MgBe2N2 (space group P-3m1) by r2SCAN+D4 → calculated electronic band gap 4.82 eV
InGaAl2O6 (space group Cm) by optB88-vdW → calculated electronic band gap 2.24 eV